r2SCAN meta-GGA predicts that monoclinic Sc2InAl3Cu3O12 (space group Cm) has a mean distance from the Cu site to its 4 nearest neighbours of 1.960 Å. rev-vdW-DF2 gives Cu3GeO4 (space group Cm) a mean distance from the Cu site to its 4 nearest neighbours of 2.018 Å. DFT (PBEsol) gives CdCu3O4 (space group Pm) a mean distance from the Cu site to its 4 nearest neighbours of 1.945 Å. DFT (PBE) predicts that Mg3CdCu2Te6 (space group Pm) has a mean distance from the Cu site to its 4 nearest neighbours of 2.640 Å. DFT (PBE) gives tetragonal CuSnO2 (space group I4mm) (remark: doubtful) a mean distance from the Cu site to its 4 nearest neighbours of 2.032 Å. DFT (PBE) gives monoclinic CuGaSTe (space group Pm) a mean distance from the Cu site to its 4 nearest neighbours of 2.571 Å. r2SCAN meta-GGA predicts that CuBO2 (space group P21/c) has a mean distance from the Cu site to its 4 nearest neighbours of 2.110 Å. DFT (PBEsol) predicts that monoclinic CuZn2O3 (space group Cm) has a mean distance from the Cu site to its 4 nearest neighbours of 1.957 Å.